First-principles data

[transition-state theory on optB88-vdW//r2SCAN+rVV10] amorphous SiO2 with 4.1 OH per nm², H2 adsorbed on a full inhibitor layer of pivalic acid (bound by tBuCOOH + OH* → C5H9O2* + H2O; 2.8 per nm²), 1.45 nm² cell, gas at 10 Pa (remark: r2SCAN+rVV10 missed its lab check on layers' densities and losses; one patch of a glass that a learned potential made; the slab has a lower form): log10 θ_mol,eq (fractional, non-reactive) at 250 °C = -6.6
[HSE06 on r2SCAN geometries] amorphous InGaZnO4 (a-InGaZnO4), O atom (bonded to 1 In and 2 Ga; to 2 In and 2 Ga without the defect; 2.40 Å from the defect) at an O vacancy holding two H (charge +2; as one H on metal and a hydroxyl; the missing O was bonded to 1 In and 2 Ga; nearest metals Ga at 1.9 Å, Ga at 2.1 Å, In at 2.3 Å, Zn at 2.9 Å and Zn at 3.1 Å) (remark: such values missed their lab check; a learned potential made the glass; includes a lasting rearrangement of the glass): oxygen-17 quadrupolar coupling C_Q = 4.56 MHz